Computed values

rev-vdW-DF2 predicts that the elementary step AlH* → Al* + H* on the Al-terminated (100) surface of NiAl has a Al-H distance in the transition state (breaking bond) of 2.79 Å, a magnitude of the transition state's imaginary frequency (rigid slab) of 443 cm-1, a net Bader charge on the adsorbate in the transition state of -0.66 e and a zero-point correction to the forward barrier of -0.04 eV. rev-vdW-DF2 gives the reaction AlH3(N(CH3)3)* → AlH2(N(CH3)3)* + H* on Al-terminated RuAl(100) precovered with 3.1 (Cp) per nm² (cell cross-section 1.61 nm^2) a Al-H distance in the transition state (breaking bond) of 2.60 Å, a magnitude of the transition state's imaginary frequency (rigid slab) of 898 cm-1, a net Bader charge on the adsorbate in the transition state of -1.12 e and a zero-point correction to the forward barrier of -0.10 eV.